Task: estimate the rev-vdW-DF2 result for 3R-tungsten disulphide (space group R3m) (uniaxially strained by +3.6% along [11-20]).
Answer: calculated direct band gap 1.652 eV
When unstrained WS2 (3R, R3m) is measured, the smallest direct gap is 2.06 eV (77 K, A exciton transition energy, exciton binding not added).

Q: What does HSE06 give for Hg2Zn3SSe4 (space group R3m)?
A: The calculated energy band gap is 0.9 eV.

Task: estimate the MACE-MPA-0 (machine-learned potential) result for Au2BaMgZn2 (space group P-3m1).
Answer: cell volume per atom 23 Å^3/atom

Q: What does PBEsol give for HgMg3O4 (space group C2/m)?
A: The conduction-band effective mass is 0.25 m₀.

Q: What does PBEsol give for CdO6STi (space group P312)?
A: The calculated direct band gap is 2.237 eV.

Q: What does vdW-DF give for Ba2BiLaO6 (space group R-3)?
A: The cell volume per atom is 18 Å^3/atom.

Q: What does r²SCAN give for S3SeSnSr2 (space group Ama2) (remark: without LO-TO splitting)?
A: The highest-frequency Γ mode without LO–TO splitting is 354 cm^-1.

Q: What does r²SCAN give for As4Ca2CsRb3Sr2 (space group Fmm2) (under 0.5 GPa)?
A: The longest Rb bond length in the first coordination shell is 3.475 angstrom and the ΔV/V is -2.240 %.

Task: estimate the SevenNet-l3i5 (machine-learned potential) result for MgYPdRh (space group F-43m) (remark: without LO-TO splitting).
Answer: highest-frequency Γ mode without LO–TO splitting 226 cm^-1

Task: estimate the r²SCAN result for HgMgS4Zn2 (space group R3m) ((0001) in-plane biaxial strain of +2.4%).
Answer: calculated energy band gap 1.3 eV

Q: What does PBEsol give for GeHfO3 (space group R3m)?
A: The cell volume per atom is 14 Å^3/atom.

Q: What does HSE06 give for Nb3Ru (space group Fm-3m)?
A: The electronic DOS in a window of about ±0.2 eV centered on the Fermi energy is 0.448 states/eV per atom and the avg. Fermi velocity vF is 6.632 10⁵ m/s.

Task: estimate the PET-OMat-S (machine-learned potential) result for SSeTe2Zn4 (space group Cm) (uniaxially strained by +1.5% along [010]).
Answer: strain energy 1.099 meV atom⁻¹ and σ (uniaxial, tension positive) 0.923 GPa

Q: What does r²SCAN give for Ge2Si (space group P3m1) (-0.75% biaxial strain in the (0001) plane)?
A: The strain component in the direction normal to (0001) is 0.246 %.

Q: What does HSE06 give for Ag2AlZn2 (space group I4/mmm)?
A: The cell volume per atom is 16 Å^3/atom.

Task: estimate the HSE06 result for MgSe5Zn4 (space group I-4m2) (remark: doubtful: it includes the strain energy of another functional's geometry).
Answer: E_f -1.0 eV/atom

Q: What does HSE03 give for Hf2Sb (space group Fmmm)?
A: The electronic DOS in a window of about ±0.4 eV centered on the Fermi energy is 0.534 states/eV per atom.

Q: What does SG4 give for CdSb2 (space group I4122) (-0.75% biaxial strain in the (110) plane)?
A: The cell volume per atom is 30 Å^3/atom.

Q: What does PBEsol give for Al2GaN4Sc (space group Cmmm)?
A: The bulk modulus K is 239 GPa.

Task: estimate the r²SCAN result for AuCoIn (space group Imma).
Answer: Debye temperature from elastic constants 279.5 K

Task: estimate the r2SCAN+rVV10 result for AgLiRuSc3 (space group I4/mmm).
Answer: electronic DOS in a window of about ±0.4 eV centered on the Fermi energy 0.711 states/eV per atom and mixing enthalpy with respect to P4/mmm Sc3RuAg2 and P4/mmm Sc3RuLi2 -25.92 meV atom⁻¹

Q: What does DD-RSH-CAM give for YCd2SbO6 (space group R3)?
A: The calculated energy band gap is 4.8 eV.

Q: What does PBEsol give for BaCu2P2Sr (space group P-3m1)?
A: The min. optical phonon freq. at Γ (imag. as negative) is 83.49 cm^-1.

Q: What does MACE-MPA-0 (machine-learned potential) give for Be2CdO4Zn (space group P3m1)?
A: The cell volume per atom is 11 Å^3/atom.